Simulation summary

DFT (PBEsol) predicts that the band of the bend of CH bonded to two C and Hf (the 2nd highest in wavenumber of 5 such; 2 modes per cell) at the reacting site after the step O-Hf(C5H5)2Cl* + H2O → O-Hf(C5H5)2(OH)* + HCl (earlier: HfCp2Cl2 binds at O-H and loses Cl as HCl) on hydroxylated α-cristobalite SiO₂(101) (single silanols, 4.9 OH/nm²) (1.6 nm² cell) (remark: not checked against measurements; another conformer than in r2SCAN+rVV10; the product may have lower forms; rough, from few k-points) has an absolute IR intensity A per cell (E ∥ surface, both directions summed) of 1.1 km/mol. DFT (PBEsol) predicts that the band of the symmetric Ge-H stretch of GeH3 bonded to Sn (one mode per cell) at the reacting site after the step Ge2H6(g) → GeH3* + GeH3* (at the two atoms of one dimer (bare Si and bare Sn)) on Si(001)-2×1 with adsorbed H on all spectator sites (2.4 nm² cell) (remark: not checked against measurements; the product may have lower forms; rough, from few k-points) has an absolute IR intensity A per cell (E ∥ surface, both directions summed) of 34 km/mol.